1. LaCrO4 (I41/a), spins ferromagnetic: PBEsol volume 13 Å^3/atom
2. PdNi3 (I4/mmm): HSE06 computed electronic band gap 0.0 eV
3. ReTiS4 (R3m): r2SCAN+D3(BJ) N(E) within ~0.2 eV of E_F 0.708 states/eV per atom
4. double perovskite Ba2ZnUO6: MACE-MPA-0 (machine-learned potential) volume 15 Å^3/atom